BaHfOS2 (P4/mmm), holes by HSE06 + SOC => thermoelectric power (TEP) at 600 K with doping of 1e+20 per cubic centimetre 268 μV/K
MgPaRb2S4 (P2/m) by r²SCAN+rVV10 => average QTAIM charge of Rb 0.79 e, average QTAIM charge of Mg 1.71 e, average QTAIM charge of Pa 2.24 e, average QTAIM charge of S -1.39 e
CuInxB1−xSe2 (x = 0.75) (I-42d), chemically disordered alloy by HSE06 => calculated band-gap bowing 1.58 eV
SrFeRuO6 (P312) by r²SCAN+U => per-axis rms displacement of Sr atoms from equilibrium at 298 K 0.090 Å, per-axis rms displacement of Fe atoms from equilibrium at 298 K 0.070 Å, per-axis rms displacement of Ru atoms from equilibrium at 298 K 0.069 Å, per-axis rms displacement of O atoms from equilibrium at 298 K 0.091 Å
MnNi2Zn2 (C2/m) by r²SCAN + SOC => magnetocrystalline anisotropy energy per unit volume 0.044 MJ/m³, E_MCA 0.017 meV per magnetic atom, anisotropy field 0.14 T, magnetic hardness parameter √(K/(μ₀M_s²)) 0.29, theoretical maximum energy product 73 kJ/m³
F4GeMg (C2) by r²SCAN+rVV10 => r.m.s. amplitude of vibration of magnesium parallel to the a axis at 298 K 0.120 Å, rms vibrational amplitude of Mg in the b direction at 298 K 0.102 Å, square root of the c-axis mean-square displacement (MSD) of Mg at 298 K 0.104 Å, r.m.s. amplitude of vibration of germanium parallel to the a axis at 298 K 0.109 Å, rms vibrational amplitude of Ge in the b direction at 298 K 0.145 Å, square root of the c-axis mean-square displacement (MSD) of Ge at 298 K 0.120 Å
bromellite (beryllium oxide), lithium–lithium defect pair (LiBe–LiBe) by HSE06 (remark: the host may rearrange around Li_Be–Li_Be(+1)) => E(0/+1) - E_VBM 0.35 eV, E_CBM - E(0/+1) 9.23 eV
VTe2 (C2/m) by r²SCAN + SOC => m_orb(V) for M ∥ b -0.003 Bohr magnetons, μ_orb of V (spins ∥ [2 0 −3]) -0.016 Bohr magnetons
AgIrY4 (F-43m) by r2SCAN => number of interstitial electrons per formula unit 0.22
rhombohedral lanthanum aluminate (R-3c), oxygen divacancy (VO–VO) by HSE06 => E(+2/+4) - E_VBM 3.40 eV, E_CBM - E(+2/+4) 2.06 eV, E(+1/+2) - E_VBM 3.66 eV, E_CBM - E(+1/+2) 1.80 eV, E(0/+1) - E_VBM 3.94 eV, E_CBM - E(0/+1) 1.52 eV
GaLa4Ni (P21/m) by r2SCAN => V_zz at the Ni nucleus 6.28 ×10²¹ V/m², quadrupole asymmetry parameter for nickel 0.06, absolute value of eQV_zz/h at the nickel nucleus 24.6 MHz, highest Ni NQR frequency 12.3 MHz, V_zz at the Ga nucleus -4.07 ×10²¹ V/m², quadrupole asymmetry parameter for gallium 0.51
AuCuTi (I4mm), Au-197 Moessbauer spectrometry by r2SCAN => QS(Au) -1.11 mm/s, V_zz at the Au nucleus -10.4 ×10²¹ V/m², quadrupole asymmetry parameter for gold 0.00
Cr3NiO24S6 (R3), at 300 K by r²SCAN+U => median mean free path of heat carriers 13 nm, median speed of heat-carrying phonons 2.9 km/s, median phonon scattering time for heat-carrying modes 4.9 ps
O8PbSe2U (Pmc21), vanadium dopant on a uranium site, in the growth that favours it most by r²SCAN with HSE06 band edges (remark: further charges may be stable) => defect formation energy of the 0 charge state for E_F at the valence band edge 1.90 eV, defect formation energy of the -1 charge state for E_F at the valence band edge 3.11 eV
IrMg2 (I4/mcm), Ir-193 Moessbauer spectrometry by r2SCAN => QS(Ir) -7.20 mm/s, V_zz at the Ir nucleus -46.7 ×10²¹ V/m², quadrupole asymmetry parameter for iridium 0.00
Sr3Cr2NbO9 (P-3m1) by r²SCAN+U shifted to the HSE06 gap => calculated absorption edge offset above E_g 0.04 eV, energy at which direct absorption first reaches 10 per micrometre 1.39 eV, ideal solar cell efficiency for a 0.5 μm thick absorber with direct absorption only 29.2 %
Bi3Ga5O12 (Ia-3d), vanadium dopant on a gallium site, site 24d at 0.38 0 0.25, in the growth that favours it most by r²SCAN with HSE06 band edges (remark: further charges may be stable) => defect formation energy at mid-gap 0.99 eV
bismuth metaphosphate (P21/c), at 600 K by r2SCAN => frequency at which the normalised accumulated lattice thermal conductivity for 100 nm crystallites reaches 90% 778 cm⁻¹
In7LaPt2 (I4/mmm) by r2SCAN => V_zz at the Pt nucleus -3.15 ×10²¹ V/m², quadrupole asymmetry parameter for platinum 0.00
F12FeK6 (R-3) by HSE06 => largest unsigned sphere-projected magnetic moment among iron sites 4.14 Bohr magnetons, largest unsigned sphere-projected magnetic moment among fluorine sites 0.48 Bohr magnetons
AgCuIn2Se4 (I-4) by HSE06 + SOC => intrinsic Seebeck coefficient at 600 K with DOS scattering -626 μV/K, intrinsic Seebeck coefficient at 900 K with DOS scattering -405 μV/K
Au2CaSe4Sn (I222) by r²SCAN + SOC => intrinsic S at 600 K -185 μV/K
Ni3PdTi4 (R-3m) by r2SCAN => Curie point T_c 98 K, energy width of the spin-wave spectrum 326 meV
Bi10Mo3O24 (C2), niobium dopant on a molybdenum site (NbMo), site 4c at 0.13 0.96 0.93, in the growth that favours it most by r²SCAN with HSE06 band edges => defect formation energy of the 0 charge state for E_F at the valence band edge 1.51 eV, defect formation energy of the -1 charge state for E_F at the valence band edge 2.15 eV
EuPd2Pt3 (P6/mmm) by r2SCAN => V_zz at the Pt nucleus -14.3 ×10²¹ V/m², quadrupole asymmetry parameter for platinum 0.78
Ca2FeRh2 (Immm) by r²SCAN + SOC => orbital magnetic moment of iron with spins along c 0.048 Bohr magnetons, orbital moment of Fe with magnetisation in the [0.05 1 0] direction 0.068 Bohr magnetons
BaFe2(PO4)2 (P1) by r²SCAN+U => per-axis rms displacement of Ba atoms from equilibrium at 298 K 0.098 Å, per-axis rms displacement of Fe atoms from equilibrium at 298 K 0.082 Å, per-axis rms displacement of P atoms from equilibrium at 298 K 0.070 Å, per-axis rms displacement of O atoms from equilibrium at 298 K 0.090 Å
Nb6MoPt (I4/mmm) by r2SCAN => V_zz at the Pt nucleus -2.15 ×10²¹ V/m², quadrupole asymmetry parameter for platinum 0.00
P-43m Cu3TaSe4(110) on P-3m1 Rb2PtC2(10-10) by r²SCAN+rVV10 => work of interfacial separation 0.66 J m-2, dipole potential step across the interface 3.75 eV
AlBaY (Cmcm) by r²SCAN+rVV10 => V_zz at the Ba nucleus -10.2 ×10²¹ V/m², quadrupole asymmetry parameter for barium 0.50, absolute value of eQV_zz/h at the barium nucleus 58.4 MHz, highest Ba NQR frequency 30.4 MHz, V_zz at the Y nucleus 5.73 ×10²¹ V/m², quadrupole asymmetry parameter for yttrium 0.30
ordered CuIn0.5Al0.5Se0.5S1.5 (P1) by r2SCAN => r.m.s. amplitude of vibration of aluminum parallel to the a axis at 298 K 0.095 Å, rms vibrational amplitude of Al in the b direction at 298 K 0.094 Å, square root of the c-axis mean-square displacement (MSD) of Al at 298 K 0.093 Å, r.m.s. amplitude of vibration of selenium parallel to the a axis at 298 K 0.097 Å, rms vibrational amplitude of Se in the b direction at 298 K 0.092 Å, square root of the c-axis mean-square displacement (MSD) of Se at 298 K 0.095 Å
AsNi5Sb (P4/mmm) by r2SCAN => bulk modulus 178 GPa